[PET-MAD-S 1.6 (machine-learned potential)] SnPtSe4 (space group P-3m1), P substituting for Se (next to 3 Pt), 1 in 16 (remark: doubtful: it includes the strain energy of another functional's geometry): substitution energy = 0.84 eV
[GGA-PBE] EuGe2-type BaSi2: density of states within about 0.4 eV of the Fermi level = 0.341 states/eV per atom
[GGA-PBE] ordered Sc0.5In0.5N (space group #12), (100) slab, 6.9 Å thick film: ionization energy = 4.09 eV
[GGA-PBEsol] TiAl (space group #129), (100) slab, 7.0 Å thick film: surface energy = 1.81 J/m2
[SCAN] NbRu2Al (space group #225), point defect V_Nb (q = 0), 32-atom cell, μi = μi(pure element) (remark: doubtful: it includes the strain energy of another functional's geometry): defect formation energy = 5.49 eV
[GGA-PBE] CuInGeSe4 (space group #82), point defect Cu_In (q = 0), 35-atom cell, μi = μi(pure element) (remark: doubtful: it includes the strain energy of another functional's geometry): defect formation energy = 1.49 eV
[GGA-PBE] Sn2SiGe3 (space group #8), (010) slab, 8.4 Å thick hydrogen-passivated film (remark: doubtful: it includes the strain energy of another functional's geometry): surface energy relative to the bulk and H2 molecules = 0.346 J/m²
[PBE+D3] SnGe2 (space group #44), (010) slab, 6.4 Å thick hydrogen-passivated film: ionization energy = 4.37 eV
[GGA-PBE] ordered InAs0.4Sb0.6 (space group #8), point defect V_In (q = 0) (site 4 of 5), periodic cell with 30 atoms: mean outward shift of the defect site's first shell of neighbours = -0.491 Å, largest shift of a host atom = 0.551 Å
[HSE06@PBE] LaSO (space group #64), (110) slab, 5.4 Å thick film: computed smallest direct gap = 3.253 eV
[GGA-PBE] ordered Hf0.5Zr0.5O2 (space group #88), (110) slab, 5.3 Å thick film: ionization energy = 5.62 eV
[PET-OMat-S (machine-learned potential)] Zn4CdS3Se2 (space group Cm): volume = 22.6 Å³/atom
[GGA-PBE] Pb3C2Ge (space group P3m1), (11-20) surface, 4.0 Å film: ionization energy = 4.64 eV
[r2SCAN+D3(BJ)] gamma-InSe (space group #160), point defect Cd_In (site 1 of 2), 1/14 substitution: computed widest gap near the Fermi level = 0.625 eV, computed gap between filled and empty levels = 0.000 eV; vs expt.: undoped InSe (rhombohedral, R3m): band gap = 1.32 eV (indirect)
[revPBE] Zn2Al3 (space group C2/m), In substituting for Zn, 1 in 14 (remark: doubtful: it includes the strain energy of another functional's geometry): substitution energy = 0.83 eV
[optB86b-vdW] Mg4Ge4SN7 (space group #1), middle impurity pair (remark: doubtful: it includes the strain energy of another functional's geometry): interaction energy of the pair (negative for attraction) = -0.466 eV